Task: estimate the HSE result for Ga2In2B2AsSb5 (space group Pmm2) (at 3 GPa).
Answer: calculated bandgap energy 0.5 eV